Calculated properties

Compound & Symmetry & Theory & Result \\
\hline
ordered Ba$_{0.5}$Ca$_{0.5}$ZnSn & P$\bar{3}$m1 & BEEF-vdW & formation energy -0.5 eV per atom \\
PbSe$_{4}$Sr$_{3}$ & P4/mmm & PBEsol & volume 29 Å³ per atom \\